Computed values

Calculations on Ga2AlN3 (P63mc) with optB88-vdW (remark: doubtful: it includes the strain energy of another functional's geometry) yield an energy relative to the P3m1 order with 17% unlike pairs of -0.075 meV/atom. Calculations on CuPt-ordered In2PAs with GFN1-xTB (tight binding) yield an energy relative to the P3m1 order with 17% unlike pairs of -6.371 meV/atom. Calculations on trigonal Al2AsP (No. 156) (ordered P3m1 structure with 33% unlike-atom pairs) with PET-OMat-S (machine-learned potential) yield an energy relative to the P3m1 order with 17% unlike pairs of -0.034 meV/atom. Calculations on trigonal MgZn2O3 (No. 156) (ordered P3m1 structure with 33% unlike-atom pairs) with PBE0 (remark: doubtful: it includes the strain energy of another functional's geometry) yield an energy relative to the P3m1 order with 17% unlike pairs of -2.275 meV/atom.